- isolated Cu adatom at the A step of stepped Pd(111) (square microfacet): transition-state theory on r2SCAN+rVV10 with PBEsol's prefactor (remark: this method missed its lab check on barriers; the slab's magnetism may be an artefact; the prefactor is assumed, and may be tenfold off) exchange rate per path for step descent at 25 °C 96000 s⁻¹, exchange rate per path for step descent at 100 °C 2.9e+06 s⁻¹, exchange rate per path for step descent at 250 °C 1.4e+08 s⁻¹, exchange rate per path for step descent at 400 °C 1.2e+09 s⁻¹
- isolated Mg adatom at the A step of stepped Pt(111) (square microfacet): transition-state theory on RPBE with PBEsol's prefactor (remark: the same calculation in r2SCAN+rVV10 missed its lab check on barriers; the prefactor is assumed, and may be tenfold off) exchange rate per path for step descent at 25 °C 19000 s⁻¹, exchange rate per path for step descent at 100 °C 860000 s⁻¹, exchange rate per path for step descent at 250 °C 6.6e+07 s⁻¹, exchange rate per path for step descent at 400 °C 7.4e+08 s⁻¹